VSnO$_4$ [#109], (1 1 0) surface, 4.6 Å film by GAM (remark: doubtful: it includes the strain energy of another functional's geometry) -> surface energy 0.56 J/m2
CsICl6 [R-3m], (11-20) surface, 15.0 Å film by DFT-r2SCAN -> surface energy 0.04 J/m2
Cs$_4$BeP$_2$ [#166], (11$\bar{2}$0) surface, 12.0 Å film by PET-MAD-S 1.6 (machine-learned potential) -> surface energy 0.28 J/m2
La$_2$Ni$_2$Ga [#15], (0 1 0) surface, 11.0 Å film by DFT-r2SCAN -> surface energy 1.12 J/m2
Sr$_2$Sc$_2$O$_5$ [#12], (0 1 0) surface, 8.2 Å film by DFT-PBEsol -> surface energy 1.02 J/m2
Mg$_2$ScZn [#139], (1 0 0) surface, 6.8 Å film by DFT-HSE06 (remark: doubtful: it includes the strain energy of another functional's geometry) -> surface energy 1.12 J/m2
Ir$_2$Rh$_3$ [#11], (0 1 0) surface, 3.8 Å film by r2SCAN+SOC (remark: doubtful: it includes the strain energy of another functional's geometry) -> surface energy 2.81 J/m2
face-centered cubic Ir, (3 1 1) surface, 6.9 Å film by DFT (LDA) (remark: doubtful: it includes the strain energy of another functional's geometry) -> surface energy 3.46 J/m2
ZrPtSi$_2$ [#63], (0 0 1) surface, 9.8 Å film by DFT-PBEsol -> surface energy 1.72 J/m2
Ti8Ta [I4/mmm], (110) surface, 18.4 Å film by DFT-r2SCAN -> surface energy 1.76 J/m2
NbPd [#123], (1 1 0) surface, 9.8 Å film by r2SCAN+rVV10 (remark: doubtful: it includes the strain energy of another functional's geometry) -> surface energy 2.56 J/m2
Sc$_3$NiCu$_2$ [#65], (0 1 0) surface, 20.2 Å film by DFT-HSE06 (remark: doubtful: it includes the strain energy of another functional's geometry) -> surface energy 1.38 J/m2